{"formula": "La-Ru compound LaRu", "sg": "Pm3̄m", "xc": "r2SCAN meta-GGA", "remark": "doubtful", "Fermi velocity averaged over the Fermi surface [10⁵ m/s]": 6.706}
{"formula": "In-Zn-Sn compound InZn₂Sn", "sg": "Fm3̄m", "xc": "GGA-PBEsol", "remark": "doubtful", "Fermi velocity averaged over the Fermi surface [10⁵ m/s]": 10.10}
{"formula": "Hf2VW", "sg": "Fm-3m", "xc": "r2SCAN meta-GGA", "Fermi velocity averaged over the Fermi surface [10⁵ m/s]": 3.864, "spin polarization P close to the Fermi level [%]": 28.09}
{"formula": "ordered In₀.₇₅Al₀.₂₅", "sg": "Cmmm", "xc": "r2SCAN meta-GGA", "remark": "doubtful", "Fermi velocity averaged over the Fermi surface [10⁵ m/s]": 12.53}